| Compound | Symmetry | Case | Method | Atomic volume [A^3/atom] |
|---|---|---|---|---|
| intermetallic Mn3Co2Ni | P4/mmm | -0.8% biaxial strain in the (001) plane | MEAM (force field) | 11.4 |
| scandium cobalt germanide Sc4Co7Ge6 | Im-3m | - | DFT-LDA | 13.2 |